Calculated properties

According to r²SCAN, Ba2ScHO3 (I4mm) has a distance to the next valence band of 0.17 eV. At the r²SCAN+rVV10 level, Tl3HoSc2Te6 (C2/m) shows a distance to the next valence band of 0.92 eV. At the r²SCAN+rVV10 level, C7H6AuCl3N2 (Cc) shows a distance to the next valence band of 0.21 eV. According to r²SCAN+rVV10, RbPH (P1) has a distance to the next valence band of 0.27 eV. At the r²SCAN+rVV10 level, C16H19BrO3 (P-1) shows a distance to the next valence band of 0.01 eV. At the r²SCAN level, BaSrReN3 (P6_3/mmc) shows a distance to the next valence band of 0.00 eV. According to r²SCAN+rVV10, C4H12F6N10Si (P-1) has a distance to the next valence band of 0.17 eV. According to r²SCAN, ordered K0.5Na0.5YF4 (Pmmm) has a distance to the next valence band of 0.14 eV. At the r²SCAN level, aluminium oxide (Al2O3) (Pbca) shows a distance to the next valence band of 0.00 eV. At the r²SCAN+rVV10 level, Cs3Rb2AuBi2 (R-3m) shows a distance to the next valence band of 0.00 eV. At the r²SCAN+rVV10 level, C2H10N2O8P2Zn2 (C2/c) shows a distance to the next valence band of 0.02 eV. According to r²SCAN+rVV10, CsRb2Sb2Br9 (P-3m1) has a distance to the next valence band of 1.35 eV.